crystal; space group; case; functional; remark; result
Ca2LaAl9; R-3m; point defect Sr_{La}, sublattice concentration 1/4; r2SCAN; -; "lattice parameter along the a axis 5.669 Å; lattice parameter c 26.61 Å; average nearest-neighbor distance at the 20-coordinate dopant site 3.526 Å; ΔV_atom/V_atom 0.398 %"
SrBi2O4; R-3m; point defect Sn_{Bi}, sublattice concentration 1/8; vdW-DF; doubtful: the moment doesn't fit the electron count, so bands are partly filled on this k-mesh; "cell spin magnetic moment 0.556 μB; largest local magnetic moment (spin contribution) 0.115 μB"